Simulation summary

| Compound | Symmetry | Case | Method | Remark | Result |
|---|---|---|---|---|---|
| CuZnCr<sub>4</sub>S<sub>8</sub> | F222, No. 22 | neutral Cu on the S site (CuS) (next to 3 Cr and 1 Cu), supercell of 28 atoms | r²SCAN | - | density of states within about 0.4 eV of the Fermi level 0.244 states/eV per atom; spin polarisation near the Fermi level 74.56 %; net spin moment of the cell 23 μB; largest spin moment on one atom 2.888 μB |
| Sr<sub>2</sub>Pb<sub>4</sub>Te<sub>3</sub>Se<sub>3</sub> | C2/m, No. 12 | - | MACE-MPA-0 (machine-learned potential) | - | bulk modulus 38 GPa |
| MgSc2Hf | R-3m | neutral Sc-on-Hf antisite, 36-atom cell | PBEsol | doubtful: it relaxed to a cell whose proportions differ from the given one's by over 8% | density of states within about 0.4 eV of the Fermi level 1.215 states/eV per atom |
| PbMnBr<sub>4</sub> | P2/m, No. 10 | free-standing 2D crystal, number of layers: 1 | PBEsol+DMFT | - | largest lasting moment of a d shell in the paramagnet 4.884 μB; largest instantaneous moment of a d shell 4.895 μB |